DFT results

formula & space group & theory & lowest optical phonon at the zone centre (negative if imaginary) [cm⁻¹] \\
\hline
HfSHCl & R3m & rVV10 & 166.7 \\
Rh₃CaSi₂ & P6/mmm & PET-MAD-S 1.6 (machine-learned potential) & 108.6 \\